Calculated properties

[PET-OMat-S+D3(BJ) (machine-learned potential)] BiSbTe3 in R3m: volume = 32.9 Å³/atom